DFT results

crystal & space group & system & functional & remark & result \\
\hline
AgCuBi & I4/mmm & - & DFT-r2SCAN & - & volume 20 Å³/atom \\
ZrAs2O6F2 & P-3m1 & -1.2% uniaxial strain along [0001] & r2SCAN+D3(BJ) & doubtful: it relaxed to a cell whose proportions differ from the given one's by over 8% & computed smallest direct gap 4.414 eV \\